| Compound | Symmetry | Case | Theory | Remark | Result |
|---|---|---|---|---|---|
| rutile GeO2 | P42/mnm | C on O's site, neutral, 1e20 defects/cm³, averaged over directions | PBEsol (partly with r²SCAN force constants) + T-matrix and Boltzmann transport | the same calculation in r2SCAN missed its lab check; the change in the bonds probably reaches beyond the atoms calculated | LTC at room temperature with a 20 nm boundary MFP 12.6 W m-1 K-1; LTC at room temperature with a 100 nm boundary MFP 21.6 W m-1 K-1; LTC at room temperature with a 1000 nm boundary MFP 31.7 W m-1 K-1 |
| β-gallium(III) oxide | No. 12 | point defect C_O, 3-fold O site with 2 tetrahedral Ga neighbors, q = +4, C relaxes off-site into a C_i–V_O-like configuration, without free-carrier scattering, defect density 1e20 cm^-3, orientational average | HSE06 (partly with r²SCAN force constants) + T-matrix and Boltzmann transport | the same calculation in r2SCAN missed its lab check on dopants that give free carriers; the defect's scattering is probably a little low; rough, as an atom is too loosely held to be harmonic | lattice thermal conductivity κL at room temperature including only the force-constant perturbation of the defect 7.80 W m-1 K-1 |
| indium gallium zinc oxide (ZnInGaO4) | No. 160 | point defect Fe_Zn, orientationally averaged, ordered configuration, 1×10²⁰ cm⁻³ defects in the +2 charge state with 4 unpaired electrons each, without scattering by free carriers | HSE06 (partly with r²SCAN force constants) + T-matrix and Boltzmann transport | the same calculation in r2SCAN missed its lab check on dopants that give free carriers; the defect's scattering is probably a little low; leaves out scattering by the defect's spin or reorientation; the real, disordered material conducts heat much less well | lattice thermal conductivity κL at room temperature including only the force-constant perturbation of the defect 20.7 W m-1 K-1 |
| 3C-SiC | F-43m | Ca on Si's site, charge -1, 1 unpaired electron, no free-carrier scattering | HSE06 (partly with r²SCAN force constants) + T-matrix and Boltzmann transport | the same calculation in r2SCAN missed its lab check on dopants that give free carriers; the defect's scattering is probably a little low; leaves out scattering by the defect's spin or reorientation; may not be converged in the phonon mesh; from a small supercell, whose images affect the defect strongly | κph (T = 300 K, n_def = 1 × 10¹⁷ cm⁻³) 538 W m-1 K-1; phononic thermal conductivity at room temperature with 1 × 10¹⁸ defects per cubic centimeter 511 W m-1 K-1; lattice thermal conductivity κl (300 K, 1e19 defects/cm³) 402 W m-1 K-1; κL at room temperature with 1 × 10²⁰ defects/cm³ 223 W m-1 K-1 |
| cubic diamond (carbon) | - | point defect Ag_C, neutral defect with 3 unpaired electrons | r²SCAN + T-matrix and Boltzmann transport | this method missed its lab check; leaves out scattering by the defect's spin or reorientation; rough, as it's largely extrapolated to long waves | phonon heat conductivity for 1 × 10²¹ defects per cubic centimeter at room temperature 118 W m-1 K-1 |
| baddeleyite-type hafnia | - | point defect W_Hf, direction-averaged, defect charge +2, carrier-phonon scattering not included | PBEsol (partly with r²SCAN force constants) + T-matrix and Boltzmann transport | the same calculation in r2SCAN missed its lab check on dopants that give free carriers; the defect's scattering is probably a little low; the change in the bonds probably reaches beyond the atoms calculated; the host's anharmonic force constants fit less well than usual | κph (T = 300 K, n_def = 1 × 10¹⁷ cm⁻³) 13.1 W m-1 K-1; phononic thermal conductivity at room temperature with 1 × 10¹⁸ defects per cubic centimeter 13.1 W m-1 K-1; lattice thermal conductivity κl (300 K, 1e19 defects/cm³) 13.0 W m-1 K-1; κL at room temperature with 1 × 10²⁰ defects/cm³ 12.2 W m-1 K-1; phonon heat conductivity for 1 × 10²¹ defects per cubic centimeter at room temperature 8.49 W m-1 K-1 |
| zinc-blende boron phosphide | No. 216 | point defect Mg_i, defect charge +2, carrier-phonon scattering not included | PBEsol (partly with r²SCAN force constants) + T-matrix and Boltzmann transport | the same calculation in r2SCAN missed its lab check on dopants that give free carriers; from a small supercell, whose images affect the defect strongly | κph (T = 300 K, n_def = 1 × 10¹⁷ cm⁻³) 495 W m-1 K-1; phononic thermal conductivity at room temperature with 1 × 10¹⁸ defects per cubic centimeter 486 W m-1 K-1; lattice thermal conductivity κl (300 K, 1e19 defects/cm³) 424 W m-1 K-1; κL at room temperature with 1 × 10²⁰ defects/cm³ 242 W m-1 K-1; phonon heat conductivity for 1 × 10²¹ defects per cubic centimeter at room temperature 95.7 W m-1 K-1 |
| bixbyite indium(III) oxide | - | point defect Zr_In, C2 site of the In sublattice, net charge +1, 1x10^20 defects per cm^3, ignoring scattering by free electrons and holes | HSE06 (partly with r²SCAN force constants) + T-matrix and Boltzmann transport | the same calculation in r2SCAN missed its lab check on dopants that give free carriers; the defect's scattering is probably a little low | LTC at room temperature with a 20 nm boundary MFP 3.70 W m-1 K-1; LTC at room temperature with a 100 nm boundary MFP 6.11 W m-1 K-1; LTC at room temperature with a 1000 nm boundary MFP 10.1 W m-1 K-1 |
| alpha-aluminum oxide | - | point defect Fe_Al, charge state 0, 5 unpaired spins, isotropic average | HSE06 (partly with r²SCAN force constants) + T-matrix and Boltzmann transport | the same calculation in r2SCAN missed its lab check; leaves out scattering by the defect's spin or reorientation | κph (T = 300 K, n_def = 1 × 10¹⁷ cm⁻³) 37.3 W m-1 K-1; phononic thermal conductivity at room temperature with 1 × 10¹⁸ defects per cubic centimeter 37.3 W m-1 K-1; lattice thermal conductivity κl (300 K, 1e19 defects/cm³) 36.8 W m-1 K-1; κL at room temperature with 1 × 10²⁰ defects/cm³ 33.2 W m-1 K-1; phonon heat conductivity for 1 × 10²¹ defects per cubic centimeter at room temperature 22.6 W m-1 K-1 |
| α-beryllia | - | directionally averaged | HSE06 (partly with r²SCAN force constants) + Boltzmann transport (3- and 4-phonon scattering) | not checked against measurements | lattice thermal conductivity κ_pure at room temperature (no phonon-isotope scattering) 391 W m-1 K-1 |
| zinc-blende GaSb | F-43m | Ge on Sb's site, charge -1, no free-carrier scattering, 1e20 defects/cm³ | HSE06 (partly with r²SCAN force constants) + T-matrix and Boltzmann transport | the same calculation in r2SCAN missed its lab check on dopants that give free carriers; the defect's scattering is probably a little low | LTC at room temperature with a 20 nm boundary MFP 4.45 W m-1 K-1; LTC at room temperature with a 100 nm boundary MFP 10.3 W m-1 K-1; LTC at room temperature with a 1000 nm boundary MFP 22.0 W m-1 K-1 |
| MgO | Fm-3m | interstitial F, charge -1, no free-carrier scattering, 1e20 defects/cm³ | HSE06 (partly with r²SCAN force constants) + T-matrix and Boltzmann transport | the same calculation in r2SCAN missed its lab check on dopants that give free carriers; the defect's scattering is probably a little low; may not be converged in the phonon mesh | phonon thermal conductivity at room temperature including only the defect's force-constant perturbation and not its mass 35.0 W m-1 K-1 |